crystal, system, functional, remark, ¹⁷O quadrupole coupling C_Q (eQV_zz/h) [MHz], quadrupole asymmetry parameter η
amorphous InGaZnO4, "O atom (bonded to 2 In and 1 Ga; 2.54 Å from the defect) at an O vacancy (charge +2; the missing O was bonded to 2 In and 2 Zn; nearest metals Zn at 2.1 Å, In at 2.3 Å, In at 2.4 Å, Zn at 2.6 Å and Ga at 3.2 Å)", DFT-r2SCAN, such values missed their lab check; a learned potential made the glass, 4.08, 0.57